{"compound": "NiF₂ bulk phase", "space_group": "P42/mnm", "system": "etch reaction NiF2(s) + 2 H(Me2amd)(g) → Ni(Me2amd)2(g) + 2 HF(g) (Me2amd = N,N'-dimethylacetamidinate)", "method": "RPBE//r2SCAN+rVV10", "remark": "only r2SCAN+rVV10 has a lab check's verdict", "overall ΔE per removed atom [eV]": 0.96}